DFT results

Measurements on Mn2P (hexagonal, P-62m) find an ordered moment of 0.02 μB (for Mn, 4.2 K, Mn I site). Within PBEsol, tetragonal Mn₂P (manganese phosphide) [P4/nmm, tetragonal] (remark: not the ground state) is found to have an elastic constant C13 of 99.25 GPa, an elastic constant C33 of 344.8 GPa, an elastic constant C44 of 102.4 GPa, a maximum site-projected spin moment of 2.151 Bohr magnetons and a Poisson's ratio νH in the Hill approximation of 0.295.

Au3TaSSe3 [R3m] was studied in PBEsol, where its elastic constant C13 equals 27.25 GPa, its elastic constant C33 equals 58.64 GPa, its elastic constant C44 equals 22.73 GPa, its Poisson's ratio νH in the Hill approximation equals 0.283, its longitudinal sound speed in the polycrystalline material equals 2.757 km s⁻¹ and its shear sound speed (polycrystalline) equals 1.516 km s⁻¹.

rhombohedral Cd3 S3 Se2 Zn2 [R3m, rhombohedral] was studied in PBEsol, where its elastic constant C13 equals 42.97 GPa, its elastic constant C33 equals 113.7 GPa, its elastic constant C44 equals 16.66 GPa, its Poisson's ratio νH in the Hill approximation equals 0.351, its longitudinal sound speed in the polycrystalline material equals 4.154 km s⁻¹ and its shear sound speed (polycrystalline) equals 1.989 km s⁻¹.

Within PBEsol, Pb2MgN6C6O6 [R-3] (remark: doubtful: the cell isn't fully relaxed) is found to have an elastic constant C13 of 30.85 GPa, an elastic constant C33 of 77.83 GPa, an elastic constant C44 of 11.68 GPa and a Poisson's ratio νH in the Hill approximation of 0.306.